First-principles data

1. orthorhombic Cs2PdBr3Cl (Amm2): r2SCAN+rVV10 hole eff. mass (a direction) 4.3 m_0, hole effective mass along [001] 18 m_0, hole eff. mass (b direction) 20 m_0